Q: What does PBEsol give for strontium copper gold antimonide (Sr4CuAuSb2) in P4/mmm, no. 123?
A: The V/N is 29.1 Å^3/atom.